Simulation summary

According to PBEsol, the (100) surface of Mg4ZnSe5 in I-4m2 (4.1 Å film) has an electron affinity of 3.5 eV.

At the r2SCAN level, a (110) slab of CdBeSe₂ in I-42d (d_slab = 4.0 Å) shows an electron affinity of 3.3 eV.

At the PBEsol level, a (110) slab of orthorhombic CdCu₂GeSe₄ (d_slab = 10.4 Å) shows an electron affinity of 4.1 eV.

At the PBEsol level, a (100) slab of ordered ZnS₀.₂₅Te₀.₇₅ in I-42m (d_slab = 8.8 Å) shows an electron affinity of 4.1 eV.

At the HISS level, a (100) slab of AuFrI₂Cl in I4/mmm (d_slab = 8.1 Å) shows an electron affinity of 4.6 eV.

At the LDA level, a (110) slab of ZnMg₅O₆ in P-4m2 (d_slab = 7.9 Å) shows an electron affinity of 3.2 eV.

According to MS0, the (001) surface of ZnAs2 in P43212 (9.7 Å film) has an electron affinity of 3.5 eV.

According to HSE06, a (001) slab of Ga₄SiO₈ in C2/m (d_slab = 22.6 Å) has an electron affinity of 4.8 eV.

At the LDA level, a (110) slab of ordered InAs₀.₅Sb₀.₅ in I-42d (d_slab = 11.2 Å) shows an electron affinity of 4.4 eV.

According to r2SCAN, a (11-20) slab of BiKSeTe in R3m (d_slab = 4.4 Å) has an electron affinity of 2.6 eV.

At the r2SCAN level, a (100) slab of Ag₂CaGeS₄ in I222 (d_slab = 6.8 Å) shows an electron affinity of 4.2 eV.

At the HSE06 level, a (101) slab of SrB₂C₂ in I4/mcm (d_slab = 8.9 Å) shows an electron affinity of 2.9 eV.

According to TM, a (100) slab of ordered Mg₀.₅Hg₀.₅Se in Pna2₁ (d_slab = 3.7 Å) has an electron affinity of 3.7 eV.

At the r²SCAN+D4 level, a (11-20) slab of Al₂GaB₂As₅ in R3m (d_slab = 7.5 Å) shows an electron affinity of 4.2 eV.

According to r2SCAN, a (001) slab of HgRbBr₃ in C2/m (d_slab = 5.1 Å) has an electron affinity of 3.7 eV.

At the HSE06 level, a (110) slab of RuBa₂NaO₆ in Fm-3m (d_slab = 8.7 Å) (remark: doubtful) shows an electron affinity of 5.3 eV.

According to SCAN+rVV10, the (001) surface of Sr4CaO5 in I4/m (7.6 Å film) has an electron affinity of 1.0 eV.

At the HISS level, the (010) surface of AuCuF6 in P21/c (5.5 Å film) shows an electron affinity of 8.7 eV.

According to SOGGA, the (11-20) surface of CsYCdBr6 in P312 (14.3 Å film) has an electron affinity of 3.7 eV.

At the r2SCAN level, a (100) slab of ordered GaP₀.₂As₀.₈ in Imm2 (d_slab = 7.9 Å) shows an electron affinity of 3.9 eV.

According to PBEsol, a (11-20) slab of BiInTe₂ in R3m (d_slab = 11.0 Å) has an electron affinity of 3.9 eV.

At the HISS+SOC level, an atomically thin sheet of AsNbO₄ in P-1 (layer count 2) shows an electron affinity of 2.8 eV.

At the GAM level, the (11-20) surface of RbScTe2 in P63/mmc (10.6 Å film) shows an electron affinity of 3.0 eV.

At the r2SCAN level, a (100) slab of AlTiLaGe₂ in I-4m2 (d_slab = 4.1 Å) shows an electron affinity of 4.2 eV.